{"formula": "OH-terminated m-HfO2(001) (7.6 bridging OH nm⁻²)", "case": "F atom (in F5Mo; bonded to Mo, and to Hf of the surface) of reacted MoF6 (split into F5MoO (with O from the slab, on Hf) and F (on Hf)), adsorbed at an areal density of 0.95/nm²", "xc": "HSE06 ΔSCF on r²SCAN+rVV10 geometries", "remark": "its lab check passed, but had no case like this; other products may be lower", "F 1s core-level binding energy (CLBE, from the surface's pre-adsorption vacuum level, aligned to one measured peak) [eV]": 689.91}
{"formula": "unfunctionalized (10-10) face of ZnO in the wurtzite structure", "case": "F atom (in C5HF6O2; bonded to C; one of 6 alike) of reacted hexafluoroacetylacetone (enol) (split into C5HF6O2 (on Zn) and H (on O)), adsorbed at an areal density of 0.75/nm²", "xc": "PBEsol ΔSCF on r²SCAN+rVV10 geometries", "remark": "its lab check passed, but had no case like this; other products may be lower", "F 1s core-level binding energy (CLBE, from the surface's pre-adsorption vacuum level, aligned to one measured peak) [eV]": 692.91}
{"formula": "bare β-Si3N4 (0001) surface", "case": "F atom (in F4Mo; bonded to Mo, and to Si of the surface) of reacted MoF6 (split into F3Mo (on N) and 3 × F (on Si)), adsorbed at an areal density of 0.67/nm²", "xc": "HSE06 ΔSCF on r²SCAN+rVV10 geometries", "remark": "its lab check passed, but had no case like this; the surface is metastable, as it has a lower form; other products may be lower", "F 1s core-level binding energy (CLBE, from the surface's pre-adsorption vacuum level, aligned to one measured peak) [eV]": 692.60}
{"formula": "Al2SiO5 film on the GaN(0001) substrate", "case": "added F atom (bonded to 1 Ga at 1.84 Å and 1 Al at 2.10 Å with an angle of 149°; 0.7 Å into the amorphous Al2SiO5 from the interface at the Ga face (0001) of GaN) at a Ga dangling bond (backed by three N) with added F (charge 0; 0.2 Å into the GaN from the interface at the Ga face (0001) of GaN) in a stack", "xc": "r²SCAN ΔSCF on HSE06 geometries", "remark": "atoms' shifts narrowly missed their lab check; one small model of the interface", "F 1s BE referenced to the GaN VBM (calibrated to a single experimental peak) [eV]": 683.25}
{"formula": "clean AlN(10-10)", "case": "F atom (in C5H2F5O2; bonded to C, and to Al of the surface) of reacted hexafluoroacetylacetone (enol) (split into C5H2F5O2 (on Al and N) and F (on Al)), adsorbed at an areal density of 1.08/nm²", "xc": "HSE06 ΔSCF on r²SCAN+rVV10 geometries", "remark": "its lab check passed, but had no case like this; other products may be lower", "F 1s core-level binding energy (CLBE, from the surface's pre-adsorption vacuum level, aligned to one measured peak) [eV]": 693.06}
{"formula": "bare Al(111)", "case": "F atom (bonded to 2 Al of the surface) of reacted NF3 (split into N (on Al) and 3 × F (on Al)), coverage 0.91 per nm²", "xc": "PBEsol ΔSCF on r²SCAN+rVV10 geometries", "remark": "its lab check passed, but had no case like this; other products may be lower", "F 1s binding energy (referenced to the Fermi level, calibrated to one measured line) [eV]": 686.01}
{"formula": "chlorinated rutile TiO2(110), with 2.6 terminal Cl and 2.6 bridging Cl per nm²", "case": "F atom (bonded to 2 Ti of the surface) of reacted F2 (split into 2 × F (on Ti)), adsorbed at an areal density of 0.87/nm²", "xc": "r²SCAN ΔSCF on r²SCAN+rVV10 geometries", "remark": "its lab check passed, but had no case like this; other products may be lower", "F 1s core-level binding energy (CLBE, from the surface's pre-adsorption vacuum level, aligned to one measured peak) [eV]": 691.12}
{"formula": "Si(111), with one CH3 on each top Si atom", "case": "F atom (bonded to Si of the surface) of reacted F2 (split into CH3F (with CH3 from the slab, with no bond to the surface) and F (on Si)), coverage 0.87 per nm²", "xc": "PBEsol ΔSCF on r²SCAN+rVV10 geometries", "remark": "other products may be lower", "F 1s core-level binding energy (CLBE, from the surface's pre-adsorption vacuum level, aligned to one measured peak) [eV]": 689.40}